Calculated properties

amorphous Ga-Zn oxide (Ga:Zn = 5:1), O atom (bonded to 2 Ga; 3.14 Å from the defect) at an O vacancy holding one H (charge -1; as H on metal; the missing O was bonded to 3 Ga; nearest metals Ga at 1.5 Å, Ga at 1.7 Å, Ga at 1.9 Å, Ga at 3.3 Å and Ga at 3.5 Å) / LAK on r2SCAN geometries (remark: such values missed their lab check; a learned potential made the glass; metals trap two of the electrons, and in HSE06 such forms are almost never as stable as charge +1; the sign means little, as η is near 1) / C_Q(¹⁷O) -4.74 MHz
reaction RuF₅(g) + SiH₄(g) → Ru(SiH₃)F₄(g) + HF(g) / ωB97X-D3(BJ) / d(H–F) of the new bond in the second product 0.93 Å / Mayer bond order of the new H-F bond in the second product 0.97